[optB86b-vdW on r2SCAN geometries] MoC (P-6m2), Os_i (remark: not checked against measurements; it pushes an atom of Mo off its site): solution energy (against bulk Os) = 9.53 eV
[optB86b-vdW on r2SCAN geometries] RuTi (Pm-3m), Pd_Ti, element-rich limits at μi = μi(pure element) or where a vacancy formation energy reaches zero, other compounds neglected (remark: not checked against measurements; may not be converged with the cell's size): solution energy (Ru-rich, Pd from bulk Pd) = 0.47 eV, solution energy (Ti-rich, Pd from bulk Pd) = 2.00 eV